crystal; space group; system; functional; remark; result
barium cadmium tantalate; P-3m1; conduction electrons; r2SCAN with spin–orbit coupling; -; "Seebeck coefficient at 600 K (doping 1e+18 per cm³) -674 μV/K; Seebeck coefficient at 600 K (doping 1e+19 per cm³) -476 μV/K; Seebeck coefficient at 600 K (doping 1e+20 per cm³) -288 μV/K; Seebeck coefficient at 600 K (doping 1e+21 per cm³) -148 μV/K"
TiLa4O4Se4; C2/m; conduction electrons; r2SCAN with spin–orbit coupling; The undoped crystal's own electrons and holes change the coefficient by 10 μV/K or more up to 10¹⁸ per cm³ at 600 K and up to 10¹⁹ at 900 K, and the second set's often at heavier doping and lower temperature too. Those values hang on the gap, and on giving electrons and holes the same relaxation time. r2SCAN usually makes a gap too narrow. HSE06 gives these bands a gap of 1.42 eV; "Seebeck coefficient at 300 K (doping 1e+18 per cm³) -609 μV/K; Seebeck coefficient at 300 K (doping 1e+19 per cm³) -411 μV/K; Seebeck coefficient at 300 K (doping 1e+20 per cm³) -212 μV/K; Seebeck coefficient at 300 K (doping 1e+21 per cm³) -12 μV/K"
SrNiO3; P63mc; -; r2SCAN+U with spin–orbit coupling; -; undoped carriers of each sign (900 K) 1.3e+16 per cm³
MoBa2O5; I4mm; -; r²SCAN; signs depend on the cell's orientation; "electrons' part of the Pockels coefficient (r33) -0.79 pm/V; electrons' part of the Pockels coefficient (r51) -0.29 pm/V; electrons' part of the Pockels coefficient (r13) -0.26 pm/V"
CaNiRuB2; I-4m2; -; r²SCAN; -; "superconducting temperature at other mu star (0.10) 0.00 K; superconducting temperature at other mu star (0.16) 0.00 K"
ScNaSi2O6 pyroxene; -; -; r²SCAN; -; "strongest infrared line 901 cm-1; strongest infrared line's intensity 1425 km/mol; total infrared intensity 8355 km/mol; highest polar longitudinal frequency 1150 cm-1"
PtSiSb; P2_1/c; absolute temperature 300 K; r²SCAN; -; "frequency below which heat is carried (50%) 61 cm-1; frequency below which heat is carried (90%) 104 cm-1"
tungsten aluminum boride MAB phase; -; -; r²SCAN; -; "plasma energy 3.5 eV; root mean square Fermi speed 0.54 ×10⁶ m/s; coupling weighted logarithmic mean phonon energy 25 meV; coupling weighted root mean square phonon energy 38 meV; lambda times mean square phonon energy 350 meV²; phonon energy below which half of lambda lies 21 meV"